DFT results

| formula | system | theory | remark | result |
|---|---|---|---|---|
| the reaction CuI* → Cu* + I* on Al-terminated θ-CuAl2(001) precovered with 19.2 H per nm² | 1.46 nm² cell | rev-vdW-DF2 | this method missed its lab check on clean surfaces' barriers; the layer rearranges into a higher form than its reference, and a lower one may exist; no saddle was found on the path | energy barrier of the proposed pathway from the adsorbed reactant 0.65 eV; maximum energy along the proposed path relative to the separately adsorbed products 0.63 eV; peak energy of the proposed reaction pathway with respect to the gaseous reactant -2.70 eV; E_top − E_top(clean surface) for the proposed reaction path, both vs. gas phase 0.17 eV |
| CNH* dissociation into NH* and C* on the Si/Ti-terminated Ti5Si3(0001) surface | - | RPBE//rev-vdW-DF2 | the program warned about an electronic state; an adsorbed atom has sunk below the surface; no saddle was found on the path | energy barrier of the proposed pathway from the adsorbed reactant 0.00 eV |
| reaction Ru(Me-amd)2(CO)2* → Ru(Me-amd)2(CO)* + CO* on Ru(10-15) precovered with 5.9 Si per nm² | 1.69 nm² cell, Me-amd: N,N'-dimethylacetamidinate | optB88-vdW//rev-vdW-DF2 | the same calculation in rev-vdW-DF2 missed its lab check on clean surfaces' barriers; an adsorbed state may be short-lived; no saddle, as the path falls straight to the products | energy barrier of the proposed pathway from the adsorbed reactant 0.04 eV |
| reaction Sc(Me-amd)Cp2* → Sc(Me-amd)(Cp)* + (Cp)* on Al/Sc-terminated Al3Sc(111) | Me-amd: N,N'-dimethylacetamidinate | r2SCAN+rVV10//rev-vdW-DF2 | the same calculation in rev-vdW-DF2 missed its lab check; no saddle, as the path falls straight to the products | energy barrier of the proposed pathway from the adsorbed reactant 0.14 eV; peak energy of the proposed reaction pathway with respect to the gaseous reactant -1.16 eV |
| reaction MoO2(acac)2* → MoO2(acac)* + acac* on Mo(321) | acac: acetylacetonate | r2SCAN+rVV10//rev-vdW-DF2 | the same calculation in rev-vdW-DF2 missed its lab check; the barrier may be far too high, as the path may not begin at the reactant's lowest pose; no saddle, as the path falls straight to the products | energy barrier of the proposed pathway from the adsorbed reactant 0.55 eV; peak energy of the proposed reaction pathway with respect to the gaseous reactant -7.46 eV |
| the reaction Al(C2H5)2(dmap)* → Al(C2H5)(dmap)* + C2H5* on Al-terminated NiAl(100) | dmap: 1-dimethylamino-2-propoxide | optB88-vdW//rev-vdW-DF2 | the same calculation in rev-vdW-DF2 missed its lab check; no saddle was found on the path | energy barrier of the proposed pathway from the adsorbed reactant 0.00 eV; peak energy of the proposed reaction pathway with respect to the gaseous reactant -2.42 eV |
| IrH(PF3)4(a) → Ir(PF3)4(a) + H(a) on IrAl(110)-Al/Ir | - | r2SCAN+rVV10//rev-vdW-DF2 | the same calculation in rev-vdW-DF2 missed its lab check; the barrier may be far too high, as the top wasn't joined to the reactant; no saddle, as the path falls straight to the products; further bonds break past the saddle | energy barrier of the proposed pathway from the adsorbed reactant 0.58 eV; peak energy of the proposed reaction pathway with respect to the gaseous reactant -0.13 eV |
| SiH2I2* → SiHI2* + H* on the Ni-terminated (100) surface of δ-Ni2Si (b < a < c setting) with 5.7 CO/nm² preadsorbed | 1.05 nm² surface supercell | r2SCAN+rVV10//rev-vdW-DF2 | the same calculation in rev-vdW-DF2 missed its lab check on clean surfaces' barriers; the layer rearranges into a higher form than its reference, and a lower one may exist; it may split as it lands; no saddle was found on the path | energy barrier of the proposed pathway from the adsorbed reactant 0.00 eV |